With CCSD(T)//ωB97X-D3(BJ), we obtain for the gas-phase ion-pair dissociation e⁻ + BiOF → BiO⁺ + F⁻ + e⁻ (remark: not checked against measurements) a reaction threshold energy from thermochemistry at 0 K of 8.63 eV.